Calculated properties

At the DFT-HSE06 level, an O vacancy near the interface of monoclinic HfO2(001) on amorphous SiO2 (0.6 Å into the amorphous SiO2 from interface 1) (remark: one site in one model; a metastable level; this method missed its lab check) shows a (+2/+1) charge transition level above the VBM of monoclinic HfO2 of 4.87 eV and a (+1/0) charge transition level above the VBM of monoclinic HfO2 of 3.39 eV.